DFT results

When β-HgS (F-43m) (on the lattice of CdS) is calculated with PET-OMat-S (machine-learned potential), the K<sub>0</sub> is 58 GPa. Experimentally, unstrained HgS (cinnabar) has a bulk modulus of 19.4 GPa (isothermal, powder XRD).
When scandium mononitride (Fm-3m) (using the TbN cell parameters) is calculated with DFT (PBE), the K<sub>0</sub> is 56 GPa.
When InGa<sub>4</sub>AsSb<sub>4</sub> (R3m) is calculated with PET-MAD-S 1.6 (machine-learned potential), the K<sub>0</sub> is 49 GPa.
We ran MACE-MPA-0 (machine-learned potential) on Co6MnO8 (R-3m) (remark: doubtful) and found that its K<sub>0</sub> is 130 GPa.
When Ba2TiTaO6 (P4/mmm) is calculated with SevenNet-0 (machine-learned potential), the K<sub>0</sub> is 154 GPa.
When Hg<sub>2</sub>PF (R3m) is calculated with SevenNet-l3i5 (machine-learned potential), the K<sub>0</sub> is 43 GPa.
We ran DFT (PBE) on In<sub>3</sub>GaSb<sub>4</sub> (P-43m) and found that its K<sub>0</sub> is 38 GPa.
When AgTa<sub>2</sub>Sb<sub>3</sub> (P-4m2) is calculated with DFT (PBEsol), the K<sub>0</sub> is 136 GPa.
We ran PET-MAD-S 1.6 (machine-learned potential) on LiGaF4 (P-43m) and found that its K<sub>0</sub> is 49 GPa.
We ran PET-OMat-S (machine-learned potential) on LaMnCu<sub>2</sub> (P4/mmm) (remark: not the ground state) and found that its K<sub>0</sub> is 68 GPa.
When CSi5 (P3m1) is calculated with DFT-LDA, the K<sub>0</sub> is 109 GPa.
When rock-salt AgCl (Fm-3m) is calculated with LAK, the K<sub>0</sub> is 46 GPa. Experimentally, AgCl (Fm-3m) has a bulk modulus of 44.1 GPa (298 K, adiabatic).
We ran DFT (PBE) on Li<sub>2</sub>LaIn (Fm-3m) and found that its K<sub>0</sub> is 39 GPa.
When PtSeTe (P3m1) is calculated with PBE+D3(BJ), the K<sub>0</sub> is 75 GPa.
When CaMg<sub>2</sub>Sb<sub>2</sub> (P-3m1) is calculated with WC, the K<sub>0</sub> is 42 GPa.
We ran PET-OMat-S (machine-learned potential) on CoCuGa2 (Pmn21) and found that its K<sub>0</sub> is 117 GPa.